Computed values

rev-vdW-DF2 gives OH(ads) on clean Nb(110) (adsorbed without dissociation, 0.81/nm²) a shortest O-Nb bond length between adsorbate and surface of 2.21 Å.